{"formula": "tetragonal Ti5Se4", "sg": "I4/m, tetragonal", "case": "(001)-oriented surface, 3.4 Å thick", "xc": "BEEF-vdW", "remark": "doubtful: it includes the strain energy of another functional's geometry", "surface formation energy [J m⁻²]": 1.13}
{"formula": "monoclinic Al6MoNb", "sg": "C2/m, monoclinic", "case": "(010)-oriented surface, 3.9 Å thick", "xc": "HSE", "remark": "doubtful: it includes the strain energy of another functional's geometry", "surface formation energy [J m⁻²]": 2.08}
{"formula": "triclinic CrCa2N3", "sg": "P-1, triclinic", "case": "(100)-oriented surface, 9.4 Å thick", "xc": "HSE", "surface formation energy [J m⁻²]": 1.09}
{"formula": "tetragonal RuHf2", "sg": "P4/mmm, tetragonal", "case": "(110)-oriented surface, 9.1 Å thick", "xc": "DFT-LDA", "remark": "doubtful: it includes the strain energy of another functional's geometry", "surface formation energy [J m⁻²]": 2.30}
{"formula": "rhombohedral CuNi", "sg": "R-3m, rhombohedral", "case": "(10-11)-oriented surface, 8.5 Å thick", "xc": "MEAM (force field)", "surface formation energy [J m⁻²]": 1.51}
{"formula": "tetragonal W4VNb5", "sg": "P4/mmm, tetragonal", "case": "(101)-oriented surface, 12.5 Å thick", "xc": "MACE-MPA-0 (machine-learned potential)", "surface formation energy [J m⁻²]": 3.09}
{"formula": "monoclinic HfCu2Tl2Se4", "sg": "C2/m, monoclinic", "case": "(010)-oriented surface, 3.8 Å thick", "xc": "r²SCAN", "surface formation energy [J m⁻²]": 0.29}
{"formula": "cubic TlHgYMg", "sg": "F-43m, cubic", "case": "(110)-oriented surface, 10.2 Å thick", "xc": "r²SCAN", "remark": "doubtful: it includes the strain energy of another functional's geometry", "surface formation energy [J m⁻²]": 0.72}
{"formula": "orthorhombic Co2IrW", "sg": "Cmcm, orthorhombic", "case": "(110)-oriented surface, 9.1 Å thick", "xc": "GGA-PBEsol", "surface formation energy [J m⁻²]": 3.07}
{"formula": "hexagonal NiPdCo4", "sg": "P-6m2, hexagonal", "case": "(11-20)-oriented surface, 6.3 Å thick", "xc": "BEEF-vdW", "remark": "doubtful: it includes the strain energy of another functional's geometry", "surface formation energy [J m⁻²]": 2.08}
{"formula": "LaCuO3", "sg": "P21/c", "case": "(100) surface, 12.8 Å film", "xc": "r²SCAN", "surface formation energy [J m⁻²]": 0.72}
{"formula": "TaW2Mo", "sg": "Fm-3m", "case": "(110) surface, 6.7 Å film", "xc": "SOGGA", "remark": "doubtful: it includes the strain energy of another functional's geometry", "surface formation energy [J m⁻²]": 3.62}
{"formula": "In4GaTe3Se2", "sg": "R3m", "case": "(010) surface, 4.2 Å film", "xc": "HSE", "remark": "doubtful: it includes the strain energy of another functional's geometry", "surface formation energy [J m⁻²]": 0.08}
{"formula": "orthorhombic CrMg2SrN4", "sg": "Pmn21, orthorhombic", "case": "(110)-oriented surface, 8.8 Å thick", "xc": "r²SCAN+rVV10", "surface formation energy [J m⁻²]": 1.25}
{"formula": "tetragonal VTe4", "sg": "P4/mcc, tetragonal", "case": "(100)-oriented surface, 6.4 Å thick", "xc": "HISS+SOC", "remark": "doubtful: it includes the strain energy of another functional's geometry", "surface formation energy [J m⁻²]": 0.10}
{"formula": "Sc2TeS", "sg": "R3m", "case": "(11-20) surface, 5.6 Å film", "xc": "PET-OMAD-S (machine-learned potential)", "surface formation energy [J m⁻²]": 1.04}
{"formula": "monoclinic InAg8Au2", "sg": "C2/m, monoclinic", "case": "(110)-oriented surface, 7.9 Å thick", "xc": "AM05", "remark": "doubtful: it includes the strain energy of another functional's geometry", "surface formation energy [J m⁻²]": 1.21}
{"formula": "orthorhombic Ag2SiSeTe2", "sg": "Cmc21, orthorhombic", "case": "(010)-oriented surface, 11.1 Å thick", "xc": "DFT-LDA", "remark": "doubtful: it includes the strain energy of another functional's geometry", "surface formation energy [J m⁻²]": 0.28}
{"formula": "orthorhombic HgCd2S3", "sg": "Cmc21, orthorhombic", "case": "(100)-oriented surface, 6.2 Å thick", "xc": "N12", "remark": "doubtful: it includes the strain energy of another functional's geometry", "surface formation energy [J m⁻²]": 0.32}
{"formula": "tetragonal In7Pd2Sc", "sg": "I4/mmm, tetragonal", "case": "(100)-oriented surface, 9.0 Å thick", "xc": "BEEF-vdW", "remark": "doubtful: it includes the strain energy of another functional's geometry", "surface formation energy [J m⁻²]": 0.67}
{"formula": "orthorhombic CuLa3", "sg": "Imm2, orthorhombic", "case": "(100)-oriented surface, 3.6 Å thick", "xc": "PET-MAD-S 1.6 (machine-learned potential)", "surface formation energy [J m⁻²]": 0.91}
{"formula": "monoclinic Ge5Te6", "sg": "C2/m, monoclinic", "case": "(110)-oriented surface, 17.5 Å thick", "xc": "PET-OMAD-S (machine-learned potential)", "surface formation energy [J m⁻²]": 0.25}
{"formula": "tetragonal ZnCuHf4", "sg": "P4/mcc, tetragonal", "case": "(101)-oriented surface, 7.9 Å thick", "xc": "HSE", "remark": "doubtful: it includes the strain energy of another functional's geometry", "surface formation energy [J m⁻²]": 1.80}
{"formula": "Sr2LuNbO6", "sg": "P21/c", "case": "(010) surface, 11.6 Å film", "xc": "vdW-DF-cx", "remark": "doubtful: it includes the strain energy of another functional's geometry", "surface formation energy [J m⁻²]": 1.45}